Simulation summary

Formula	Case	Method	Remark	Isotropic N-14 hyperfine coupling constant of the atom with the largest spin density, charge state +4 [MHz]
N on O's site near the interface of amorphous Al2O3 on amorphous InGaZnO4	6.6 Å into the amorphous InGaZnO4 from interface 2, at a site bonded to 2 Ga + 1 In + 1 Zn	DFT-HSE06	one site in one model; this method missed its lab check	36.9